Computed values

With r2SCAN meta-GGA, we obtain for Be on In's site next to interstitial H in zinc-blende InP [F-43m] (charge 0) (remark: such values missed their lab check, which had only other elements; one k-point can split like atoms by about 0.3 eV) an initial-state P 2p binding-energy shift from the perfect crystal (mean over 3 atoms 2.5 Å from the defect's centre, the lower in value of 2 sorts there) of -0.10 eV, an initial-state P 2p binding-energy shift from the perfect crystal (one atom 2.5 Å from the defect's centre, the higher in value of 2 sorts there) of 0.36 eV, an initial-state In 3d binding-energy shift from the perfect crystal (mean over 3 atoms 4.0 Å from the defect's centre) of 0.02 eV, an initial-state In 3d binding-energy shift from the perfect crystal (mean over 4 atoms 4.1 Å from the defect's centre) of 0.06 eV and an initial-state In 3d binding-energy shift from the perfect crystal (mean over 3 atoms 4.5 Å from the defect's centre) of -0.01 eV.